Simulation summary

the reaction HI* → H* + I* on Al/Rh-terminated RhAl(110) precovered with 4.9 I per nm², 1.01 nm² cell / rev-vdW-DF2 (remark: a lower path, on which other bonds change too, may exist) / I-H distance in the transition state (breaking bond): 1.88 Å / magnitude of the transition state's imaginary frequency (rigid slab): 443 cm-1 / net Bader charge on the adsorbate in the transition state: -0.27 e / zero-point correction to the forward barrier: -0.08 eV